r2SCAN+rVV10 run on PdHg(110) [P4/mmm]/Lu₂O₃(110) [Ia3̄] interface (remark: this method failed a lab check: work of separation) finished: interfacial work of separation = 0.92 J m-2
r2SCAN+rVV10 run on CdCl₂(0001) [R3̄m]/Al₄C₃(0001) [R3̄m] interface finished: interfacial work of separation = 0.25 J m-2, shortest nearest-neighbour distance across the interface = 3.34 Å, interfacial dipole energy = -0.01 eV
r2SCAN+rVV10 run on Pnma SrRuO3(100) on F-43m SiC(110) (remark: this method failed a lab check: work of separation) finished: interfacial work of separation = 3.98 J m-2
r2SCAN+rVV10 run on Pd₂Si(101̄0) [P6̄2m]/CoGe(110) [C2/m] interface finished: interfacial work of separation = 3.21 J m-2, shortest nearest-neighbour distance across the interface = 2.26 Å, contact potential difference Φ(film) − Φ(substrate) = -0.07 eV
r2SCAN+rVV10 run on Fm-3m ScAs(100) on P3121 Te(10-10) (remark: this method failed a lab check: work of separation) finished: interfacial work of separation = 0.48 J m-2
r2SCAN+rVV10 run on TiAl(101) on a MgF₂(101) substrate (remark: this method failed a lab check: a work of adhesion's change between two substrates) finished: interfacial work of separation = 0.71 J m-2, W_adh (upper limit 2 × metal surface energy) = 0.71 J m-2, contact angle = 131 degrees
r2SCAN+rVV10 run on Mo(110) on Ga2O3(010) (β-gallia structure) (remark: the interface didn't stay intact; this method failed a lab check: a work of adhesion's change between two substrates) finished: interfacial work of separation = 2.93 J m-2, W_adh (upper limit 2 × metal surface energy) = 2.93 J m-2, contact angle = 97 degrees
r2SCAN+rVV10 run on PrPt₂(100) [Fd3̄m]/MgCu₂(100) [Fd3̄m] interface finished: interfacial work of separation = 2.80 J m-2, shortest nearest-neighbour distance across the interface = 2.49 Å, contact potential difference Φ(film) − Φ(substrate) = 0.56 eV
r2SCAN+rVV10 run on HfMo₂(100) [Fd3̄m]/Tb(101̄0) [P6₃/mmc] interface finished: interfacial work of separation = 3.44 J m-2, shortest nearest-neighbour distance across the interface = 2.67 Å, contact potential difference Φ(film) − Φ(substrate) = 0.34 eV
r2SCAN+rVV10 run on ZrAl₃(001) [I4/mmm]/Sr₂Nb₅O₉(001) [P4/mmm] interface finished: interfacial work of separation = 2.07 J m-2, shortest nearest-neighbour distance across the interface = 2.15 Å, contact potential difference Φ(film) − Φ(substrate) = 1.28 eV
r2SCAN+rVV10 run on Pmn21 Cu2MgSiS4(110) on R-3m La2GeI2(0001) finished: interfacial work of separation = 0.21 J m-2, shortest nearest-neighbour distance across the interface = 3.11 Å, interfacial dipole energy = 0.58 eV
r2SCAN+rVV10 run on Ni₃P(110) [I4̄]/La(0001) [P6₃/mmc] interface finished: interfacial work of separation = 2.96 J m-2, shortest nearest-neighbour distance across the interface = 2.49 Å, contact potential difference Φ(film) − Φ(substrate) = 1.53 eV